First-principles data

N on O's site in amorphous InGaZnO4, at an O site originally bonded to Ga at 1.83 Å, Ga at 1.85 Å, Zn at 1.96 Å, Fermi level at the conduction band minimum, against ½N2 and ½O2
functional: r²SCAN
remark: a learned potential made the glass; not checked against measurements, and a related check on crystals missed; a single hole may be bound too weakly; one site in one model
formation energy in charge state 0: 4.44 eV

SiH3SiH2 on O/Ru(0001) at an O precoverage of 5.9 atoms/nm², 1.02 nm² cell
functional: r2SCAN+rVV10//rev-vdW-DF2
remark: the same calculation in rev-vdW-DF2 missed its lab check on clean surfaces; an adsorbate has partly split
E_form using SiH4 gas and H2 gas as references: -4.08 eV